First-principles data

Crystal	Space group	Case	Method	Remark	Result
dizinc titanate	#148	-	r2SCAN	-	electronic dielectric permittivity εel (r2SCAN meta-GGA) 3.55
Pd4Ga3Sn	P21	-	PBEsol	-	ρ 10.12 g/cc; E_hull (compound itself excluded from the hull) 32 meV/atom; DOS at the Fermi level 0.21 per eV per atom
Cr3In2O12	#60	element: O	r2SCAN	-	E_f(V_O) at the surface 2.60 eV
In12BeHg5Cu12S30	#1	-	r2SCANh	-	ΔHf -0.6 eV/atom
AlCdSbS	#160	-	HSE06	-	calculated bandgap energy 1.1 eV
Ta10C9	#12	-	r2SCAN	-	ρ 14.42 g/cc; E_hull (compound itself excluded from the hull) 2 meV/atom; atomization energy per atom 8.50 eV/atom; DOS at the Fermi level 0.31 per eV per atom
Sn2ZnNa2As4	#115	-	r2SCAN+rVV10	-	elastic shear modulus 25 GPa; E 64 GPa
AlPdRuSi	#123	-	r2SCAN	-	magnetization M 0.0 Bohr magnetons per atom
Sr3AlB3O9	#148	-	r2SCAN	-	ΔHf -3.1 eV/atom
YScSe3	R3c	-	r2SCAN	-	cell volume per atom 26 Å³/atom
AlNaSe2	#15	-	r2SCAN+rVV10	-	calculated bandgap energy 3.1 eV
VSc2O5(011) surface	#36	-	r2SCAN+rVV10	may be polar	surface energy per unit area 1.2 J/m2
iron(II) aluminate	#6	V_Fe^× center, in the iron-rich limit	r2SCAN+U	-	E_form 1.3 eV
Ga2RhMg	#14	-	r2SCAN	-	ΔHf -0.6 eV/atom
1T-RhTe2	P-3m1	(0001) surface	r2SCAN+rVV10	-	workfunction 5.2 eV
Mg13Cu2O16	#12	-	r2SCANh	-	ΔHf -2.6 eV/atom
YMg5Ge	I4/mmm	-	r2SCAN	-	cell volume per atom 22 Å³/atom
WSnNaCs4O3F9	#11	-	r2SCAN	-	STH binding energy 1.14 eV; separation between the STH level and the top of the valence band 2.90 eV
SrAl2S4	Fddd	-	an estimate of Ce³⁺'s light (r2SCAN+U ΔSCF and a learned potential's force constants)	-	estimated Ce³⁺ Stokes shift 0.09 eV; predicted full width at half maximum of each of the two Ce³⁺ emission sub-bands at 300 K 118 meV
SnPdS	#29	elements: metals	r2SCAN	-	lowest formation energy of an AB + BA antisite defect pair 3.01 eV
CuZr3N	#63	-	r2SCAN	-	magnetization M 0.0 Bohr magnetons per atom
GeP2N4	#33	-	r2SCAN+rVV10	-	calculated bandgap energy 3.5 eV
Hg3Ge23	#223	-	r2SCAN	-	bulk modulus B0 65 GPa
Zr8CN2	#12	-	r2SCAN	-	magnetization M 0.0 Bohr magnetons per atom